According to DFT-LDA, Zn/Sb co-substituted rutile TiO2 (2 Zn and 4 Sb per 12 f.u., each replacing one Ti) (lowest arrangement found, stress-free, space group Cmmm, the ideal rutile cell's axes a ≤ b, single domain at 0 K and fixed strain) (remark: the same calculation in r2SCAN+rVV10 missed its lab check; undoped rutile TiO2 comes out much too soft) has a mean static relative permittivity of 27.5, an εa(0) of 22.8, a zero-frequency dielectric constant for E ∥ b of 22.8 and a static εr along c of 36.8.